First-principles data

Within r2SCAN, Ni$_{3}$Pt$_{2}$(101) surface in I4/mmm (t$_{film}$ = 10.6 Å) is found to have a density of states within about 0.2 eV of the Fermi level of 0.946 states/eV per atom, a spin polarisation near the Fermi level of -58.21 % and a largest spin moment on one atom of 1.043 μB.
Within r2SCAN, Zn$_{2}$Mg$_{3}$Sr$_{4}$(110) surface in C2/m (t$_{film}$ = 8.5 Å) is found to have a density of states within about 0.2 eV of the Fermi level of 0.920 states/eV per atom.
Within PBEsol, Heusler InAu$_{2}$Y in Fm-3m is found to have a density of states within about 0.2 eV of the Fermi level of 0.409 states/eV per atom and a mean Fermi velocity of 8.591 10⁵ m/s.
TaTi$_{2}$Si$_{6}$(001) surface in C222 (t$_{film}$ = 19.6 Å) was studied in LDA, where its density of states within about 0.2 eV of the Fermi level equals 0.439 states/eV per atom.
Within r2SCAN, a (110) film of Sr2Cu (about 8 Å thick, with Au for the outermost Cu) is found to have a density of states within about 0.2 eV of the Fermi level of 0.997 states/eV per atom.
VTaCSe2 in P3m1 was studied in LDA, where its density of states within about 0.2 eV of the Fermi level equals 0.226 states/eV per atom.
Within HSE06, Cu$_{5}$ScY$_{4}$(110) surface in P4/mmm (t$_{film}$ = 9.6 Å) is found to have a density of states within about 0.2 eV of the Fermi level of 0.750 states/eV per atom.
Ti$_{6}$CN$_{2}$O$_{3}$(100) surface in C2/m (t$_{film}$ = 6.4 Å) was studied in PBEsol, where its density of states within about 0.2 eV of the Fermi level equals 0.474 states/eV per atom.
Ta$_{2}$Zr(10-10) surface in P6$_{3}$/mmc (t$_{film}$ = 14.4 Å) was studied in HSE06, where its density of states within about 0.2 eV of the Fermi level equals 1.133 states/eV per atom.
Ta4NbMo5 in P4/mmm was studied in MVS, where its density of states within about 0.2 eV of the Fermi level equals 0.714 states/eV per atom.
Within r2SCAN, the (311) surface of L12 TiPd3 in Pm-3m (3.5 Å film) is found to have a density of states within about 0.2 eV of the Fermi level of 0.759 states/eV per atom.
Within HSE06, Cu$_{2}$RhSc in I4/mmm is found to have a density of states within about 0.2 eV of the Fermi level of 0.252 states/eV per atom and a mean Fermi velocity of 6.294 10⁵ m/s.
FeTi$_{4}$(101) surface in I4/m (t$_{film}$ = 11.0 Å) was studied in LDA, where its density of states within about 0.2 eV of the Fermi level equals 1.181 states/eV per atom.
Within r2SCAN, a (110) slab of CuGd (thickness ~12 Å, Mg replacing the outermost Cu atoms) is found to have a density of states within about 0.2 eV of the Fermi level of 0.995 states/eV per atom, a spin polarisation near the Fermi level of 23.93 % and a largest spin moment on one atom of 7.475 μB.
InZn$_{2}$Hf$_{3}$(110) surface in P4/mmm (t$_{film}$ = 8.5 Å) was studied in HSEsol, where its density of states within about 0.2 eV of the Fermi level equals 0.692 states/eV per atom.
Rh$_{3}$Y$_{2}$Mg(10-10) surface in P-3m1 (t$_{film}$ = 12.1 Å) was studied in HSE06 (remark: doubtful), where its density of states within about 0.2 eV of the Fermi level equals 0.241 states/eV per atom.
Sn$_{2}$Rh$_{2}$Sr in I4/mmm was studied in PBEsol, where its density of states within about 0.2 eV of the Fermi level equals 0.407 states/eV per atom.
The (010) surface of Ni2SeTe2 in P-1 (10.6 Å film) was studied in HSE06, where its density of states within about 0.2 eV of the Fermi level equals 0.439 states/eV per atom.
Within LDA, PtCu2 in P-3m1 is found to have a density of states within about 0.2 eV of the Fermi level of 0.364 states/eV per atom.
Within HSE06, Cu$_{3}$Sr(11-20) surface in R-3m (t$_{film}$ = 8.3 Å) is found to have a density of states within about 0.2 eV of the Fermi level of 0.343 states/eV per atom.
The (010) surface of PtPdIn in C2/m (4.1 Å film) was studied in PBEsol (remark: doubtful), where its density of states within about 0.2 eV of the Fermi level equals 0.714 states/eV per atom.
Co$_{3}$Fe$_{2}$Mn(010) surface in Cmmm (t$_{film}$ = 4.0 Å) was studied in PBEsol+SOC, where its density of states within about 0.2 eV of the Fermi level equals 1.016 states/eV per atom, its largest spin moment on one atom equals 3.133 μB and its largest orbital moment on one atom, in size equals 0.077 μB.
Within LDA, SnLaO(100) surface in P4/nmm (t$_{film}$ = 6.1 Å) is found to have a density of states within about 0.2 eV of the Fermi level of 0.179 states/eV per atom.
Ni$_{5}$V(100) surface in Cmmm (t$_{film}$ = 7.0 Å) was studied in PBEsol, where its density of states within about 0.2 eV of the Fermi level equals 1.157 states/eV per atom.